{"compound": "La₃NTe", "space_group": "Cmcm", "method": "DFT-PBEsol", "compression modulus [GPa]": 68}
{"compound": "ZrTi2N3", "space_group": "P3112", "method": "DFT-r2SCAN", "compression modulus [GPa]": 275}
{"compound": "BaYGe", "space_group": "Pnma", "method": "DFT-r2SCAN", "compression modulus [GPa]": 40}
{"compound": "CoNi₉", "space_group": "Cmcm", "method": "DFT-r2SCAN", "compression modulus [GPa]": 216}
{"compound": "Pd₁₃Be₁₁Zn₂", "space_group": "Cmmm", "method": "DFT-PBEsol", "compression modulus [GPa]": 184}
{"compound": "HfFe₂Be₃", "space_group": "P6/mmm", "method": "DFT-r2SCAN", "compression modulus [GPa]": 136}
{"compound": "MgIr2Al", "space_group": "Fm-3m", "method": "DFT-r2SCAN", "compression modulus [GPa]": 208}
{"compound": "SrYNiGa₃", "space_group": "I-4m2", "method": "DFT-r2SCAN", "compression modulus [GPa]": 51}